Simulation summary

[Ca(H2SiO4)(H2O)6] dissolved in water, capped octahedral, singlet, ligand bound by 1 O, protonated at O ×2; ligand, in any protonation state: silicate
functional: B3LYP-D4/C-PCM with 12 explicit outer waters
mean bond length from Ca to the ligand's O: 2.316 Å
mean bond length from Ca to water: 2.480 Å
number of hydrogen bonds donated to the outer waters: 11
number of hydrogen bonds accepted from the outer waters: 8